Calculated properties

Formula	Symmetry	Functional	Result
Ba5Sn3	I4/mcm	r2SCAN	spin polarization P of the electric current (P < 0 for minority spin) 0.0 %; lowest plasma frequency ωp along any direction 0.53 eV; largest principal plasma frequency 0.91 eV; ρλ 191.2 10⁻¹⁶ Ω m²; product of bulk resistivity and mean free path along the most favourable axis 152.1 10⁻¹⁶ Ω m²; product of bulk resistivity and mean free path along the least favourable axis 393.1 10⁻¹⁶ Ω m²
hexagonal PrRuRh2B2	P6222, #180	r2SCAN+rVV10	spin polarization P of the electric current (P < 0 for minority spin) 0.0 %; root-mean-square band velocity at EF 4.65 10⁵ m/s; lowest plasma frequency ωp along any direction 2.86 eV; ρλ 17.5 10⁻¹⁶ Ω m²; product of bulk resistivity and mean free path along the most favourable axis 9.6 10⁻¹⁶ Ω m²; product of bulk resistivity and mean free path along the least favourable axis 29.5 10⁻¹⁶ Ω m²
trigonal Ni3Be2Si4	P-3m1, #164	r2SCAN	spin polarization P of the electric current (P < 0 for minority spin) 0.0 %
tetragonal Sc2BC2	I4/mmm, #139	r2SCAN	spin polarization P of the electric current (P < 0 for minority spin) 0.0 %; lowest plasma frequency ωp along any direction 2.94 eV; largest principal plasma frequency 5.33 eV; ⟨ρλ⟩ 15.6 10⁻¹⁶ Ω m²; product of bulk resistivity and mean free path along the most favourable axis 10.5 10⁻¹⁶ Ω m²; product of bulk resistivity and mean free path along the least favourable axis 20.6 10⁻¹⁶ Ω m²
Sc2ZrReC4	Immm	r2SCAN+rVV10	spin polarization P of the electric current (P < 0 for minority spin) 0.0 %; root-mean-square band velocity at EF 4.69 10⁵ m/s; lowest plasma frequency ωp along any direction 2.02 eV; ρλ 17.8 10⁻¹⁶ Ω m²; product of bulk resistivity and mean free path along the most favourable axis 9.3 10⁻¹⁶ Ω m²; product of bulk resistivity and mean free path along the least favourable axis 45.0 10⁻¹⁶ Ω m²
orthorhombic HfNiAs	Pnma, #62	PBE	spin polarization P of the electric current (P < 0 for minority spin) 0.0 %; plasma frequency anisotropy ωp,max/ωp,mid 1.3
tetragonal ScHf2Si2	P4/mbm, #127	r2SCAN	spin polarization P of the electric current (P < 0 for minority spin) 19 %; lowest plasma frequency ωp along any direction 2.68 eV; largest principal plasma frequency 2.96 eV; ρλ 19.8 10⁻¹⁶ Ω m²; product of bulk resistivity and mean free path along the most favourable axis 17.4 10⁻¹⁶ Ω m²; product of bulk resistivity and mean free path along the least favourable axis 21.3 10⁻¹⁶ Ω m²
orthorhombic BaNi2Ge	Pmmn, #59	r2SCAN	spin polarization P of the electric current (P < 0 for minority spin) 0.0 %; lowest plasma frequency ωp along any direction 1.41 eV; largest principal plasma frequency 4.11 eV; ρλ 21.5 10⁻¹⁶ Ω m²; product of bulk resistivity and mean free path along the most favourable axis 14.6 10⁻¹⁶ Ω m²; product of bulk resistivity and mean free path along the least favourable axis 86.9 10⁻¹⁶ Ω m²
Y7Mg3Ru4Cl2	P4mm	r2SCAN+rVV10	spin polarization P of the electric current (P < 0 for minority spin) 0.0 %; root-mean-square band velocity at EF 3.25 10⁵ m/s; lowest plasma frequency ωp along any direction 0.40 eV; ρλ 26.9 10⁻¹⁶ Ω m²; product of bulk resistivity and mean free path along the most favourable axis 18.2 10⁻¹⁶ Ω m²; product of bulk resistivity and mean free path along the least favourable axis 610.3 10⁻¹⁶ Ω m²
hexagonal Ba2Ga2I	P63/mmc, #194	r2SCAN+rVV10	spin polarization P of the electric current (P < 0 for minority spin) 0.0 %; root-mean-square band velocity at EF 3.83 10⁵ m/s; lowest plasma frequency ωp along any direction 1.13 eV; ρλ 46.6 10⁻¹⁶ Ω m²; product of bulk resistivity and mean free path along the most favourable axis 34.5 10⁻¹⁶ Ω m²; product of bulk resistivity and mean free path along the least favourable axis 156.2 10⁻¹⁶ Ω m²
hexagonal Ca2La3Ge3	P63/mcm, #193	r2SCAN	spin polarization P of the electric current (P < 0 for minority spin) 36 %; lowest plasma frequency ωp along any direction 1.16 eV; largest principal plasma frequency 1.35 eV; ρλ 120.8 10⁻¹⁶ Ω m²; product of bulk resistivity and mean free path along the most favourable axis 118.2 10⁻¹⁶ Ω m²; product of bulk resistivity and mean free path along the least favourable axis 122.1 10⁻¹⁶ Ω m²
tetragonal CoCuAl6Te2	P4mm, #99	r2SCAN+rVV10	spin polarization P of the electric current (P < 0 for minority spin) 0.0 %; root-mean-square band velocity at EF 6.01 10⁵ m/s; lowest plasma frequency ωp along any direction 1.15 eV; ρλ 28.2 10⁻¹⁶ Ω m²; product of bulk resistivity and mean free path along the most favourable axis 19.7 10⁻¹⁶ Ω m²; product of bulk resistivity and mean free path along the least favourable axis 200.9 10⁻¹⁶ Ω m²